Computed values

r2SCAN run on tetragonal lithium scandate (I41/amd, No. 141) finished: optical dielectric constant calculated with r2SCAN = 3.94
r2SCAN run on monoclinic HfAg2Te3 (C2/m, No. 12) finished: optical dielectric constant calculated with r2SCAN = 11.18
r2SCAN run on rhombohedral MoMg3O6 (R3, No. 146) finished: optical dielectric constant calculated with r2SCAN = 4.25
r2SCAN run on orthorhombic AlSr3Sb3 (Cmce, No. 64) finished: optical dielectric constant calculated with r2SCAN = 9.01
r2SCAN run on orthorhombic MgK2Te2 (Ibam, No. 72) finished: optical dielectric constant calculated with r2SCAN = 3.92
r2SCAN run on tetragonal InCd2AgS4 (I-42m, No. 121) finished: optical dielectric constant calculated with r2SCAN = 5.98
r2SCAN run on AgAl3As2Te2 (P-4m2) finished: optical dielectric constant calculated with r2SCAN = 8.00
r2SCAN run on monoclinic Mg2Si2As3P (C2, No. 5) finished: optical dielectric constant calculated with r2SCAN = 8.46
r2SCAN run on Cu2ZnSiSeS3 (P1) finished: optical dielectric constant calculated with r2SCAN = 7.18
r2SCAN run on tetragonal Ca4Te3S (P-4m2, No. 115) finished: optical dielectric constant calculated with r2SCAN = 4.49
r2SCAN run on MgGa2SnN4 (I-42m) finished: optical dielectric constant calculated with r2SCAN = 5.73
r2SCAN run on delafossite LaCuO2 (R-3m) finished: optical dielectric constant calculated with r2SCAN = 4.57
r2SCAN run on BaAl2Sb2O7 (R32) finished: optical dielectric constant calculated with r2SCAN = 3.26
r2SCAN run on tetragonal HfBa2S4 (I4/mmm, No. 139) finished: optical dielectric constant calculated with r2SCAN = 6.06
r2SCAN run on rhombohedral CdMgTe2 (R3m, No. 160) finished: optical dielectric constant calculated with r2SCAN = 6.09
r2SCAN run on tetragonal Ga2GeSe (I-42d, No. 122) finished: optical dielectric constant calculated with r2SCAN = 12.11
r2SCAN run on trigonal GaCaGeH (P3m1, No. 156) finished: optical dielectric constant calculated with r2SCAN = 13.61
r2SCAN run on rhombohedral tellurium disulfide (R-3m, No. 166) finished: optical dielectric constant calculated with r2SCAN = 14.12
r2SCAN run on SrWN3 (P1) finished: optical dielectric constant calculated with r2SCAN = 7.27
r2SCAN run on monoclinic AlYSe3 (Pm, No. 6) finished: optical dielectric constant calculated with r2SCAN = 5.38
r2SCAN run on rhombohedral Sr6YScB6O18 (R-3, No. 148) finished: optical dielectric constant calculated with r2SCAN = 3.08
r2SCAN run on orthorhombic SnZrO4 (Cmmm, No. 65) finished: optical dielectric constant calculated with r2SCAN = 4.32
r2SCAN run on Sr5Ta4O15 (P-3c1) finished: optical dielectric constant calculated with r2SCAN = 4.20
r2SCAN run on monoclinic sodium zinc orthosilicate (Pc, No. 7) finished: optical dielectric constant calculated with r2SCAN = 2.64